At the r2SCAN on HSE06 geometries level, an O–Ti defect pair (O_N–Ti_Al) in wurtzite AlN (P63mc) (charge +1, spin 1/2, about Cs symmetry, nucleus: Al with 3 N at 1.85 to 1.88 Å and 1 O at 1.93 Å, 3.08 Å from the atom with the most spin) shows a ²⁷Al nuclear quadrupole coupling constant (NQCC) of 14.6 MHz and an atomic spin population (Voronoi partitioning) of 0.003 electrons.
According to HSE06 at r2SCAN's lattice, the nitrogen–vacancy centre (N_C–V_C) in cubic diamond (C) (q = -1, C3v) has a mean N–C distance (defect N to 3 C neighbours) of 1.469 angstrom.
According to r²SCAN, migration of Cu atoms through the bulk rhodium lattice (remark: this method missed its lab check) has a Cu–V pair migration energy (Rh sites) of 1.65 eV.
According to r2SCAN+rVV10, a 2-atom Fe cluster on bare Ge(100), with buckled dimers (p(2×2)) (lowest form found, including any reaction with the surface) (remark: an atom lies within the surface; it reacts with the surface, and a lower structure may well be missing) has a shortest intracluster Fe–Fe distance of 2.43 angstrom, a d_min to surface Ge of 2.51 angstrom, a sum of the Bader charges of the cluster atoms of 0.88 e, a net Hirshfeld spin moment of the cluster of 6.1 Bohr magnetons and an adhesion energy of the cluster to the support, without cluster relaxation energy (positive = attractive) of 5.91 eV.
At the r²SCAN level, Ga on Si's site next to Mg on Si's site in 4H-SiC (P63mc) (in its lowest form at each charge) (remark: the spin is unsure; the pair may not be bound; its two charges lie on unlike sites or axes; not checked against measurements) shows a (−1/−2) double acceptor level above the valence band of 0.96 eV, a shift per unit pressure of the (-1/-2) defect level measured from the valence band edge, E_T − E_V of 4 meV/GPa and a pressure dependence of the (-1/-2) level depth below E_C, d(E_C − E_T)/dP of -1 meV/GPa.
At the PBE0-D3(BJ)/SMD//B3LYP-D4 level, the oxidation of the Ge–Si bond in SiGe (modeled by the cluster Ge(OH)3-SiH3) by H2O2 combined with HCl in aqueous solution (stepwise oxidation by 1 molar preassociated etchant with 3 added explicit waters) (remark: this method missed its lab check; no saddle was found, so a constrained structure stands in for it) shows a Gibbs energy of the first transition state relative to the separated reactants (Si-O forms, Ge-Si breaks and H transfer, 25 °C) of 29.7 kJ/mol and a G(TS3, Si-O breaking) − ΣG(isolated reactants) at 25 °C of 22.0 kJ/mol.
According to r2SCAN on HSE06 geometries, a Sc–Zr defect pair (Sc_Hf–Zr_Hf) in monoclinic HfO2 (charge +1, spin 1, about C1 symmetry, nucleus: O with 1 Zr at 2.04 Å, 1 Hf at 2.07 Å and 1 Sc at 2.16 Å, 2.56 Å from the atom with the most spin) (remark: in a test radical the isotropic part was over 25% off the all-electron value) has a ¹⁷O Fermi contact term of -10.2 MHz and a uniaxial hyperfine constant b of the oxygen-17 nucleus (A∥ = a + 2b) of -9.85 MHz.
At the r2SCAN+rVV10 level, polar orthorhombic (Pca21) HfO2 with Y on 12.5% of the cation sites and Mo on 6.25% of the cation sites (stress-free, one quasi-random Hf26Y4Mo2O64 cell, single domain, axis 1 the long one and 3 along the polarization as counted from fluorite) shows a clamped-ion term e33^(0) of 0.59 C/m², an internal-strain term of e33 of -2.26 C/m² and a C33 at fixed internal atomic coordinates of 440 GPa.
At the HSE06 level, an O vacancy with added H near the interface of amorphous SiO2 on amorphous InGaZnO4 (model 2) (1.2 Å into the amorphous InGaZnO4 from interface 1) (remark: one site in one model; the defect moves or rebonds away from this site; a lower state of another sort isn't counted; an unsure charge correction; a lower structure may be missing; the passivant doesn't stay bonded at the defect; its depth differs with its charge; not checked against measurements) shows an E_b (positive if bound) vs. interstitial H 5.0 Å into amorphous InGaZnO4, E_F at the valence band maximum of amorphous InGaZnO4 of -0.04 eV, a binding energy (positive if bound) relative to interstitial H 5.0 Å into the amorphous InGaZnO4, Fermi level at mid-gap of amorphous InGaZnO4 of -0.04 eV and a H binding energy relative to interstitial H 5.0 Å into a-InGaZnO4, positive if bound, E_F at the CBM of a-InGaZnO4 of -0.04 eV.
At the r²SCAN level, O_i near the a-HfO2/a-InGaZnO4 interface (1.1 Å into the amorphous HfO2 from interface 2, bonded to 1 Hf + 1 O + 1 Zn at charge +2, bonded to 3 Hf at charge -2, Fermi level at the VBM of amorphous InGaZnO4, against O2 molecules) (remark: one site in one model; not checked against measurements) shows an E_form(q = 0) of 0.87 eV, an E_form(q = -1) of 2.69 eV and an E_form(q = -2) of 3.75 eV.
According to PBEsol at r2SCAN's lattice, N on O's site next to Si on Zn's site in wurtzite ZnO (P63mc) (charge +1, Cs symmetry, local vibrational mode: the 2nd highest of 10) (remark: its lab check passed, but had no case like this) has a harmonic frequency of 746 cm⁻¹.
According to PBEsol, the band of the bend of OH bonded to two Zn (mixed with the bend of OH bonded to Al and In; bend of OH bonded to Ga; the higher in wavenumber of 2 such; one mode per cell) at the reacting site before the step O-AlCl2* + H2O → O-AlCl(OH)* + HCl (earlier: AlCl3 monomer binds at O-H and loses Cl as HCl) on amorphous InGaZnO4 slab bearing 6.9 OH per square nanometer of surface (simulation cell of 1.2 nm²) (remark: such values missed their lab check in r2SCAN+rVV10; one small patch, and a learned potential made the glass) has a harmonic vibrational frequency of 893 cm⁻¹.
According to PBEsol on HSE06 geometries, N on O's site next to N on O's site in cubic Y2O3 (Ia-3) (charge +2, spin 1, about C2 symmetry, nucleus: Y with 4 O at 2.18 to 2.21 Å and 2 N at 2.36 Å, 2.36 Å from the atom with the most spin) has an atomic spin population (Voronoi partitioning) of 0.081 electrons.
At the PW6B95-D3(BJ)//ωB97X-D3(BJ) level, the gas-phase reaction PtF6 + HCOOH → Pt(HCOO)F5 + HF (remark: the same calculation in ωB97M-V missed its lab check on activation energies; strong spin-orbit coupling is left out) shows an activation enthalpy at 298 K relative to the separated reactants on the triplet surface of 0.2 kJ/mol.
According to r²SCAN, Ge impurity at the (11-21) symmetric tilt boundary with [1-100] tilt axis in hexagonal close-packed Ru (solute concentration at the boundary of 1 atom/0.84 nm²) (remark: only its sign was checked against measurements; the host has moments that may be an artifact) has a Rice-Wang change in work of separation per solute atom, solute at its most stable site on either fracture surface (negative if embrittling) of -1.83 eV and a ΔW_sep (solute at its lowest-energy fracture-surface site) of -0.35 J m-2.
According to r2SCAN ΔSCF, the nearest metal to an H on metal at an O vacancy holding two H (charge +2) in amorphous gallium-zinc oxide (2:1 Ga:Zn) (remark: not checked against measurements; a learned potential made the glass; most sites include a lasting rearrangement of the glass) has a site-to-site variation (1σ) in the Ga 2p core-level shift across the 7 sites where the atom in question is Ga of 0.30 eV.
According to r2SCAN on HSE06 geometries, Be incorporated on the Zr sublattice in monoclinic ZrO2 (charge -1, spin 1/2, about C1 symmetry, nucleus: O with 3 Zr at 2.06 to 2.12 Å, 2.86 Å from the atom with the most spin) (remark: this charge is never the stable one) has an oxygen-17 quadrupole coupling constant (QCC) of -0.87 MHz and an atomic spin population (Voronoi partitioning) of 0.016 electrons.
According to rev-vdW-DF2, atomic H adsorbed on Al-terminated γ-TiAl(110) precovered with 15.3 Al per nm² (A = 1.37 nm²) has an adsorbate net charge from Bader charge analysis of -0.69 e, a change in work function due to adsorption of 0.11 eV and a harmonic ν_max of the adsorbate of 1770 cm⁻¹.
According to r²SCAN, a Zn atom (bonded to 5 O at 1.94 to 2.30 Å) in In-Ga-Zn oxide (amorphous, 2:1:3 metal atomic ratio) (pristine, quenched model 4) (remark: such values missed their lab check; a learned potential made the glass) has a nuclear quadrupole coupling constant C_Q of ⁶⁷Zn of -19.3 MHz and an EFG tensor asymmetry of 0.85.
At the HSE06 level, the Ga_As defect near the Al2O3/In0.5Ga0.5As(001) interface with cation termination (interface 2: lower cation-terminated In0.5Ga0.5As(001) against Al2O3, depth in In0.5Ga0.5As: 0.7 Å, nearest neighbors of site: 2 Ga + 2 In) (remark: one site in one model; one charge is only metastable; its depth differs with its charge; this method missed its lab check) shows a (-1/-2) charge transition level above the VBM of In0.5Ga0.5As of 0.74 eV, an E_C − E_t (-1/-2, In0.5Ga0.5As) of -0.23 eV, a (-1/-2) charge transition level above the a-Al2O3 VBM of 2.67 eV and a CTL (-1/-2) depth below the a-Al2O3 CBM of 2.77 eV.
At the HISS level, a Si dangling bond (backed by three Si) with B in place of the Si near the interface of nitrided SiO2 on Si(001) (1.4 angstroms inside the silicon from interface 1) (remark: one site in one model; the same calculation in HSE06 missed its lab check) shows a thermodynamic transition level ε(0/-1) relative to the Si valence band maximum of 1.22 eV.
According to RPBE, the Mn–vacancy pair (Mn_Ni–V_Ni) in Ni (Fm-3m) (in the lowest-energy configuration along its migration path) (remark: a rival form or path lies close; this method missed its lab check) has a lowest principal elastic dipole moment (positive sign: defect expands the lattice) of -2.9 eV, an intermediate eigenvalue of the elastic dipole tensor (positive for lattice expansion) of -1.7 eV and a largest eigenvalue of the defect force-dipole tensor (positive when the defect expands the lattice) of -1.0 eV.
According to rev-vdW-DF2, the reaction H2O* + I* → HI* + OH* on Sc/Si-terminated ScSi(010) (axes c < a < b) (remark: this method missed its lab check) has a barrier height from the separately adsorbed reactants of 1.09 eV.
According to PBEsol ΔSCF on r2SCAN+rVV10 geometries, a C atom (bonded to 3 H and Al; one of 2 alike) of intact adsorbed AlMe2(OiPr) on β-Si3N4(0001) carrying 6.0 F nm⁻² and 6.0 NH nm⁻² (coverage 0.67 × 10¹⁴ cm⁻²) (remark: its lab check passed, but had no case like this; at best metastable, as a reacted form is lower) has a BE(C 1s) relative to E_vac of the surface prior to adsorption (single-line experimental calibration) of 288.45 eV.